{"compound": "4H-CSi", "space_group": "P6_3mc", "system": "complex formed by O at the C position and Ge at the Si position, 4H polytype, charge +1, spin 1/2, on the hexagonal site of C and the quasi-cubic site of Si, about Cs symmetry, nucleus: Ge with 3 C at 1.93 Å, part of the defect and with the most spin", "method": "DD-PBE0 on HSE06 geometries", "remark": "the isotropic part lacks core polarization", "isotropic ⁷³Ge hyperfine coupling a [MHz]": -182, "axial ⁷³Ge hyperfine coupling b (A∥ = a + 2b) [MHz]": -25.7}
{"compound": "rutile GeO2", "space_group": "P42/mnm", "system": "Cr on Ge's site, charge -1, spin 3/2, about D2h symmetry, nucleus: Ge with 6 O at 1.84 to 1.92 Å, 3.43 Å from the atom with the most spin, mean of 4 alike", "method": "r2SCAN on HSE06 geometries", "remark": "the isotropic part lacks core polarization", "isotropic ⁷³Ge hyperfine coupling a [MHz]": -1.58, "axial ⁷³Ge hyperfine coupling b (A∥ = a + 2b) [MHz]": -0.10}
{"compound": "zinc-blende SiGe", "space_group": "F-43m", "system": "Tc on Si's site, an ordered alloy, charge 0, spin 1/2, about D2d symmetry, nucleus: Ge with 4 Si at 2.40 to 2.41 Å, 6.06 Å from the atom with the most spin, mean of 8 alike", "method": "HSE06", "remark": "the isotropic part lacks core polarization", "isotropic ⁷³Ge hyperfine coupling a [MHz]": 0.45, "axial ⁷³Ge hyperfine coupling b (A∥ = a + 2b) [MHz]": 0.15}
{"compound": "α-Ge", "system": "complex formed by N on a lattice site and In on a lattice site, at the measured lattice, charge -1, spin 1/2, about C3v symmetry, nucleus: Ge with 1 N at 2.06 Å and 3 Ge at 2.49 to 2.51 Å, with the most spin, mean of 3 alike", "method": "r2SCAN on HSE06 geometries", "remark": "the cell is far too small for this state; sensitive to the k-mesh; the isotropic part lacks core polarization", "isotropic ⁷³Ge hyperfine coupling a [MHz]": -65.6, "axial ⁷³Ge hyperfine coupling b (A∥ = a + 2b) [MHz]": -2.15}
{"compound": "hexagonal La2O3", "space_group": "P-3m1", "system": "complex formed by Ge at the La position and Ge at the La position, charge +1, spin 1/2, about C1 symmetry, nucleus: Ge with 4 O at 1.75 to 1.79 Å, part of the defect, 3.76 Å from the atom with the most spin", "method": "PBEsol on HSE06 geometries", "remark": "this charge is never the stable one; the isotropic part lacks core polarization", "isotropic ⁷³Ge hyperfine coupling a [MHz]": -1.02, "axial ⁷³Ge hyperfine coupling b (A∥ = a + 2b) [MHz]": -0.15}